Computed values

Q: What does DFT (r2SCAN) give for a dilute Ru solute in orthorhombic InZr3N (space group Cmcm, no. 63)?
A: The dilute heat of solution of Ru is -0.38 eV, the ruthenium solution energy E_sol at saturation is 1.04 eV and the Ru impurity relaxation volume Ω_rel is -8.5 Å3.

Q: What does DFT (r2SCAN) give for a dilute Ru solute in tetragonal tungsten silicide (space group I4/mmm, no. 139)?
A: The dilute heat of solution of Ru is -0.52 eV, the ruthenium solution energy E_sol at saturation is 1.18 eV and the Ru impurity relaxation volume Ω_rel is -1.7 Å3.